Calculated properties

the reaction Ru(PhEt)(chd)(g) + 5 CH3CH(CH3)OH(g) → Ru(s) + 5 CH3C(CH3)O(g) + 7 C2H4(g), PhEt: ethylbenzene, chd: 1,3-cyclohexadiene
functional: r²SCAN+rVV10//rev-vdW-DF2
remark: this method missed its lab check, putting depositions too far uphill
reaction energy (electronic): 5.93 eV
ΔG at 200 °C with each gas at 1 bar: -0.17 eV
ΔG at 300 °C with each gas at 1 bar: -1.28 eV
ΔG at 400 °C with each gas at 1 bar: -2.38 eV

reaction 2 MoO2Cl2(g) + 8 HCOOH(g) → Mo(s) + MoCl4(g) + 8 CO2(g) + 4 H2(g) + 4 H2O(g)
functional: r²SCAN+rVV10//rev-vdW-DF2
remark: this method missed its lab check, putting depositions too far uphill
reaction energy (electronic): 0.37 eV
ΔG at 200 °C with each gas at 1 bar: -4.33 eV
ΔG at 300 °C with each gas at 1 bar: -5.14 eV
ΔG at 400 °C with each gas at 1 bar: -5.96 eV